First-principles data

At the LAK on r2SCAN geometries level, an H atom (of a hydroxyl; nearest O at 0.969 and 2.30 Å; its O has Ga at 2.05 Å (which has 5 O), In at 2.15 Å (3 O)) at interstitial H (charge -1; as a hydroxyl; nearest metals Ga at 2.4 Å, In at 2.5 Å, Ga at 3.0 Å, In at 3.3 Å and Ga at 3.3 Å) in amorphous InGaZnO_x (In/Ga/Zn molar ratio 1/2/1) (remark: such values missed their lab check, which had only other elements; a learned potential made the glass; metals trap two of the electrons, and in HSE06 such forms are almost never as stable as charge +1; includes a lasting rearrangement of the glass) shows a C_Q(²H) of 0.292 MHz and a quadrupolar asymmetry of 0.06.
According to scalar-relativistic r2SCAN, a single gas-phase pair of neutral Ar and Te atoms (lowest electronic state found) has a HOMO eigenvalue at an interatomic distance of 1.2 Å of -4.36 eV, a HOMO eigenvalue at an interatomic distance of 1.3 Å of -4.39 eV, a HOMO eigenvalue at an interatomic distance of 1.4 Å of -4.47 eV, a HOMO eigenvalue at an interatomic distance of 1.5 Å of -4.56 eV, a HOMO eigenvalue at an interatomic distance of 1.6 Å of -4.67 eV and a HOMO eigenvalue at an interatomic distance of 1.8 Å of -4.87 eV.
According to ωB97M-V//r2SCAN+rVV10 with a CCSD(T) cluster correction, the reaction Si-H* + Ge2H6 → Si-GeH3* + GeH4 on Si(100)-(2×1) with two H per dimer, one on each dimer atom (1.18 nm² cell) (remark: r2SCAN+rVV10 missed its lab check on barriers) has an energy of the transition state with respect to the separated reactants of 2.33 eV.
At the r2SCAN+rVV10 level, Rh_2/1T-SnS<sub>2</sub> (monolayer) (remark: this method missed its lab check; reactions weren't searched for, so a lower one may exist) shows an energy of the surface-bond-breaking configuration relative to the lowest-energy intact configuration of -2.47 eV.
At the transition-state theory on optB88-vdW//r2SCAN+rVV10 level, the reaction C2H5S* + H2 → EtSH + H* at a full inhibitor layer of ethanethiol (bound by EtSH → C2H5S* + ½ H2; 5.9 per nm²) on bare (110) face of molybdenum (1.54 nm² cell, gas at 10 Pa) (remark: r2SCAN+rVV10 missed its lab check on layers' densities and losses; a higher saddle may lie on the way; an unconfirmed saddle; with estimated vibrations) shows a lg of the reactive collision probability at the surface at 250 °C of -13.1.
According to harmonic transition-state theory on RPBE//rev-vdW-DF2, the reaction Al(acac)Cl2* → Al(acac)Cl* + Cl* on Al/Ir-terminated IrAl(110) (acac: acetylacetonate) (remark: the reactant is unbound in this method, so this means little) has a log₁₀ of the forward rate constant k<sub>f</sub> (s⁻¹) at 200 °C of 8.9, a log₁₀ of the forward rate constant k<sub>f</sub> (s⁻¹) at 300 °C of 9.5 and a log₁₀ of the forward rate constant k<sub>f</sub> (s⁻¹) at 400 °C of 10.0.
At the LAK with a full core hole on r2SCAN geometries level, an O atom (neighbours In at 2.09 Å (which has 5 O), In at 2.16 Å (6 O), In at 2.19 Å (6 O); 3.59 Å from the defect) at an O vacancy (charge +2; the missing O was bonded to 2 In and 1 Ga; nearest metals Ga at 2.4 Å, In at 2.6 Å, Ga at 3.2 Å, In at 3.3 Å and Zn at 3.4 Å) in amorphous InGaZnO_x (In/Ga/Zn molar ratio 3/1/2) (1 eV broadening, energy scale calibrated to ZnO's measured peak) (remark: such values missed their lab check; a learned potential made the glass) shows an O K-edge XANES onset energy at σ = 0.25 Mb of 530.97 eV, a spectral centroid E<sub>c</sub> of the oxygen K-edge absorption in the range 528 to 548 eV of 537.77 eV, an energy of the 1st of 2 peaks in the oxygen K-edge X-ray absorption spectrum of 533.5 eV and an E<sub>peak</sub> (O K-edge XAS, 2nd of 2 peaks) of 538.5 eV.
At the PW6B95-D3(BJ)//ωB97X-D3(BJ) level, the gas-phase abstraction Ir(EtCp)(cod) + CH3 → Ir(cyclo[C(CH2CH2)CHCHCHCH])(cod) + CH4 (cod: 1,5-cyclooctadiene) (remark: the same calculation in ωB97M-V missed its lab check on transition metals' reaction enthalpies) shows a molar reaction enthalpy Δ<sub>r</sub>H at T = 298 K of -18.6 kJ/mol.